r²SCAN run on Hf6GaSi (P-6m2, No. 187) finished: density of states within about 0.2 eV of the Fermi level = 0.452 states/eV per atom
PBEsol+SOC run on Co2N (P42/mnm, No. 136) finished: density of states within about 0.2 eV of the Fermi level = 0.900 states/eV per atom
rSCAN run on CrSi (P21/c, No. 14), -1% axial strain in the [100] direction finished: density of states within about 0.2 eV of the Fermi level = 0.615 states/eV per atom
GGA-PBEsol run on Ni2PdSn (Ama2), at 4 GPa finished: density of states within about 0.2 eV of the Fermi level = 0.512 states/eV per atom